- BaPdGa3 (space group I4mm, #107): DFT-PBEsol density of states within about 0.2 eV of the Fermi level 0.491 states/eV per atom, shear modulus (Hill average) 29.72 GPa, Young's modulus (Hill average) 77.69 GPa, elastic constant C11 106.6 GPa, elastic constant C12 30.90 GPa, elastic constant C13 57.33 GPa
- CaZn2Al2 (space group P4/nmm, #129): DFT-PBEsol (remark: doubtful) density of states within about 0.2 eV of the Fermi level 0.333 states/eV per atom
- K2ZrRuO6 (space group Fm-3m, #225): TPSS (remark: doubtful: a missing or small moment may come from starting with too little spin, or none) density of states within about 0.2 eV of the Fermi level 0.518 states/eV per atom
- Cd2SnPbGe2P2As2 (space group P1, #1), ε_biax = +1.6% in the (100) plane, all other strains zero: DFT-r2SCAN density of states within about 0.2 eV of the Fermi level 0.071 states/eV per atom, energy relative to the unstrained cell 4.778 meV/atom, mean in-plane stress, positive in tension 1.860 GPa
- MoAl4 (space group I4/m, #87): DFT-HSE06 density of states within about 0.2 eV of the Fermi level 0.386 states/eV per atom
- Ti2VSi2Ge (space group Cmmm, #65): DFT-PBEsol density of states within about 0.2 eV of the Fermi level 0.609 states/eV per atom, shear modulus (Hill average) 51.71 GPa, Young's modulus (Hill average) 138.9 GPa, Poisson's ratio (Hill average) 0.344, longitudinal speed of sound in a polycrystal 6.321 km/s, transverse speed of sound in a polycrystal 3.086 km/s
- Na2RuBr6 (space group R-3, #148): rVV10 density of states within about 0.2 eV of the Fermi level 0.592 states/eV per atom, spin polarisation near the Fermi level -99.70 %, shear modulus (Hill average) 8.82 GPa, Young's modulus (Hill average) 23.08 GPa, elastic constant C11 34.81 GPa, elastic constant C12 15.94 GPa
- SrW2Si2C (space group P4/mmm, #123): DFT-r2SCAN density of states within about 0.2 eV of the Fermi level 0.396 states/eV per atom, Drude plasma energy (mean over directions) 3.693 eV, Drude plasma energy (in the basal plane) 4.212 eV, Drude plasma energy (along c) 2.333 eV, resistivity times mean free path, ρλ (mean over directions) 17.27 10⁻¹⁶ Ω m², resistivity times mean free path, ρλ (in the basal plane) 13.56 10⁻¹⁶ Ω m²
- PdAgC2 (space group P63/mmc, #194): DFT-PBEsol density of states within about 0.2 eV of the Fermi level 0.498 states/eV per atom, shear modulus (Hill average) 36.83 GPa, Young's modulus (Hill average) 102.9 GPa, elastic constant C11 181.9 GPa, elastic constant C12 135.7 GPa, elastic constant C13 129.7 GPa
- Au2Cu3 (space group R-3m, #166): DFT-PBEsol density of states within about 0.2 eV of the Fermi level 0.308 states/eV per atom, shear modulus (Hill average) 44.61 GPa, Young's modulus (Hill average) 121.9 GPa, elastic constant C11 213.6 GPa, elastic constant C12 118.7 GPa, elastic constant C13 110.5 GPa
- Ti2ZrAl5 (space group I4/mmm, #139): DFT (LDA) density of states within about 0.2 eV of the Fermi level 0.511 states/eV per atom
- Ti2Rh2Co3Ni (space group Fmmm, #69): DFT-PBEsol density of states within about 0.2 eV of the Fermi level 1.124 states/eV per atom
- Ti4IrRh (space group P4/mmm, #123): r²SCAN+D3(BJ)-ATM+SOC density of states within about 0.2 eV of the Fermi level 0.385 states/eV per atom
- AgBi3Se6 (space group P-1): DFT-PBEsol density of states within about 0.2 eV of the Fermi level 0.337 states/eV per atom, shear modulus (Hill average) 12.39 GPa, Young's modulus (Hill average) 33.46 GPa, Poisson's ratio (Hill average) 0.350, longitudinal speed of sound in a polycrystal 2.679 km/s, transverse speed of sound in a polycrystal 1.286 km/s
- ordered SnS1.5Te0.5 (space group Pm, #6): BEEF-vdW density of states within about 0.2 eV of the Fermi level 0.134 states/eV per atom
- LuO2 (space group P-1, #2): MS-B86bl density of states within about 0.2 eV of the Fermi level 0.494 states/eV per atom
- Sn2AsSe (space group R-3m, #166): HISS density of states within about 0.2 eV of the Fermi level 0.426 states/eV per atom, mean Fermi velocity 7.761 10⁵ m/s
- Ti2MoSi6 (space group C222, #21), same cell size and shape as W2MoSi6: DFT-PBEsol density of states within about 0.2 eV of the Fermi level 0.304 states/eV per atom
- In2AlP2As (space group P-3m1, #164), same cell size and shape as In2AlP2Sb: PBEsol+D3 density of states within about 0.2 eV of the Fermi level 0.490 states/eV per atom
- MgScAuPt (space group P4mm): DFT (LDA) density of states within about 0.2 eV of the Fermi level 0.445 states/eV per atom, mean Fermi velocity 6.795 10⁵ m/s
- BaCu2Al (space group P63/mmc, #194): DFT-r2SCAN density of states within about 0.2 eV of the Fermi level 0.511 states/eV per atom
- LiS8 (space group P-1), at 6 GPa: HSE06+D3(BJ) density of states within about 0.2 eV of the Fermi level 0.173 states/eV per atom
- Mo6B3C (space group Amm2, #38): OFR2 density of states within about 0.2 eV of the Fermi level 0.506 states/eV per atom
- hexagonal CoNiP (space group P-62m, #189): DFT-r2SCAN density of states within about 0.2 eV of the Fermi level 0.565 states/eV per atom
- MoRu (space group P21/m, #11): HSE12s+SOC density of states within about 0.2 eV of the Fermi level 0.852 states/eV per atom
- TaIrRhZn (space group I-4m2, #119), +1.5% strain along the [001] axis, no transverse cell relaxation: DFT-PBEsol density of states within about 0.2 eV of the Fermi level 0.315 states/eV per atom, mean Fermi velocity 6.953 10⁵ m/s, energy relative to the unstrained cell 3.664 meV/atom, uniaxial stress, positive in tension 5.161 GPa
- CaCu4In (space group F-43m, #216): DFT (LDA) density of states within about 0.2 eV of the Fermi level 0.483 states/eV per atom
- HfTi2C2 (space group R-3m): LAK density of states within about 0.2 eV of the Fermi level 0.575 states/eV per atom
- SrAuP (space group P-6m2): vdW-DF-cx density of states within about 0.2 eV of the Fermi level 0.194 states/eV per atom
- eta-Ti3N2 (space group R-3m, #166), 5 GPa: HSE12 density of states within about 0.2 eV of the Fermi level 0.216 states/eV per atom
- TiNbNi2Zn2 (space group P-3m1, #164): DFT (LDA) density of states within about 0.2 eV of the Fermi level 0.445 states/eV per atom
- LaPtGe2Sn (space group I4mm): DFT-HSE06 density of states within about 0.2 eV of the Fermi level 0.232 states/eV per atom